First-principles data

tetragonal Mg4AgZn (I422) | DFT-r2SCAN | total DOS at the Fermi energy 0.29 per eV per atom